Compound & Space group & Method & Remark & Result & measured \\
\hline
Hf2Ni3PdAl2 & P3m1 & r²SCAN & - & computed band gap 0.00 eV & - \\
YIrPdIn & F-43m & r²SCAN & - & interband ε2 (3 eV) 10; interband ε2 (5 eV) 7.5 & - \\
Hf2Ni2Sb & P4/mbm & r²SCAN & - & electrons per atom (filled shells, Sb 5p) 3.7; band centre from the Fermi level (filled shells, Sb 5p) -4.32 eV & - \\
TiTa8 & I4/mmm & r²SCAN & - & sizes of spin moments (with spin-orbit coupling, Ti) 0.55 μB & - \\
La5RhS4 & I4/mmm & r2SCAN+rVV10 & - & absorption of a small sphere in water (400 to 700 nm) 25 μm²/μm³; absorption of a small sphere in water (700 to 1350 nm) 14 μm²/μm³ & - \\
BaP2S6 & C2/c & HSE06 & - & computed least direct gap 3.32 eV; computed band gap with spin-orbit coupling 3.08 eV & - \\
Pb5I2F8 & R3m & r2SCAN+rVV10 shifted to the HSE06 gap & - & refractive index at 589 nm (across c) 2.16; refractive index at 589 nm (along c) 2.27 & - \\
CsI3 & Pnma & r2SCAN+rVV10 & - & energy above hull 0.0 meV/atom; cohesive energy 2.24 eV/atom; density 4.59 g/cm³; formation energy with spin-orbit coupling -0.946 eV/atom & density 4.47 g/cm³, formation enthalpy -361 kJ/mol, or -0.935 eV/atom (orthorhombic) \\
PbCuVO4(OH) & Pnma & r²SCAN & - & hole mass (along c) 4.9 m_e; hole mass (along b) 6.3 m_e; hole mass (along a) 7.1 m_e & - \\
Ba2CuAgAu6 & C2/m & r²SCAN & - & absorption of a small sphere in water (400 to 700 nm) 24 μm²/μm³; absorption of a small sphere in water (700 to 1350 nm) 6.8 μm²/μm³ & - \\
Ti3BTe & P21/m & r²SCAN & - & electrons per atom (filled shells, Ti 3d) 3.1; band centre from the Fermi level (filled shells, Ti 3d) -1.58 eV; electrons per atom (filled shells, B 2p) 2.7; band centre from the Fermi level (filled shells, B 2p) -3.56 eV; electrons per atom (filled shells, Te 5s) 1.6; band centre from the Fermi level (filled shells, Te 5s) -13.16 eV & - \\
NbNi5 & F-43m & r²SCAN & - & mean Bader charge (Nb) 1.39 e; mean Bader charge (Ni) -0.28 e & - \\
Ba2CaSnTe4 & P2/m & r2SCAN+rVV10 & - & distance to the next valence band 0.54 eV & - \\
SrCo4Al8 & I4/mmm & r²SCAN & - & quadrupole coupling size (Co) 22.5 MHz; highest NQR line (Co) 4.42 MHz & - \\
K2HfWO6 & Fm-3m & r²SCAN & - & volume 12.9 Å³ per atom & - \\
Hf2Pt2CuZn & Ibam & r²SCAN & - & resistivity times mean free path along worst axis 21.6 ×10⁻¹⁶ Ω m² & - \\
PtTe & R-3m & r2SCAN+rVV10 & - & width of hyperbolic range 0.00 eV; mean interband ε2 from 800 to 2500 nm 23 & - \\
CaRh4As2 & P42/mnm & r²SCAN & - & colour CIELAB (L*) 84; colour CIELAB (a*) -1; colour CIELAB (b*) 5; colour CIELAB (C*) 5 & - \\
Ti4C2ON & P2/m & r²SCAN & - & nearest neighbours (Ti–C) 2.09 Å; nearest neighbours (Ti–N) 2.15 Å; nearest neighbours (Ti–O) 2.20 Å & - \\
YScCu2Sn2 & P3m1 & r²SCAN & - & colour CIELAB (L*) 78; colour CIELAB (a*) 0.00; colour CIELAB (b*) 7; colour CIELAB (C*) 7 & - \\
Li2CdUSe4 & P2/m & r²SCAN & - & effective density of valence states at 300 K 1.4e+20 per cm³; distance to the next valence band of its spin 0.43 eV; distance to the valence top of the other spin 0.87 eV & - \\
Rh2Zn2Al7 & C2/m & r²SCAN & - & states at the Fermi level 0.22 per eV per atom & - \\
MgZrPd2Ag2In2 & P-4m2 & r²SCAN & - & volume 18.2 Å³ per atom & - \\
YMg11In & C2/m & r²SCAN & metallic, and in good metals electrons carry most of the heat & bulk over shear modulus 1.34; longitudinal sound speed 5.77 km/s; transverse sound speed 3.53 km/s; mean sound speed 3.90 km/s; Debye temperature 406 K; minimum lattice thermal conductivity 0.87 W/(m K) & - \\
Rb4AgAuSb2 & C2/m & r2SCAN+rVV10 & - & field gradient Vzz (Sb) -11.9 ×10²¹ V/m²; field gradient's asymmetry (Sb) 0.71; quadrupole coupling size (Sb) 157 MHz; highest NQR line (Sb) 43.5 MHz & - \\
YFe3 & R-3m & r²SCAN & - & mean Bader basin volume (Y) 15.2 Å³; mean Bader basin volume (Fe) 16.0 Å³ & - \\
TiSnBi & Fddd & r²SCAN & - & elastic constant (C44) 34.5 GPa; elastic constant (C55) 52.3 GPa; elastic constant (C66) 44.8 GPa & - \\
TiSbTe & Immm & r²SCAN & - & states at Fermi level with spin-orbit coupling 0.11 per eV per atom & - \\
Tl3Ce3VSe8 & R-3m & r2SCAN+rVV10 & - & states at the Fermi level 0.94 per eV per atom & - \\
YMgPd6 & P4/mmm & r²SCAN & - & interband ε2 (0.5 eV) 54; interband ε2 (0.75 eV) 33; interband ε2 (1 eV) 22; interband ε2 (1.25 eV) 16; interband ε2 (1.5 eV) 16; interband ε2 (2 eV) 15 & - \\
Sc2CuZn & P4/mmm & r²SCAN & - & formation energy -0.33 eV per atom & - \\
K2ScCrO4 & P2/m & r2SCAN+U shifted to the HSE06 gap & - & refractive index at 589 nm (perpendicular to the ab plane) 1.86; refractive index at 589 nm (along a) 1.96; refractive index at 589 nm (along b) 1.97 & - \\